Simulation summary

At the WC level, Pt2Pd3Cu (P4/mmm, no. 123) (under uniaxial strain of +1.6% in the [100] direction) shows an average DOS within approximately ±0.2 eV of the Fermi level of 1.539 states/eV per atom.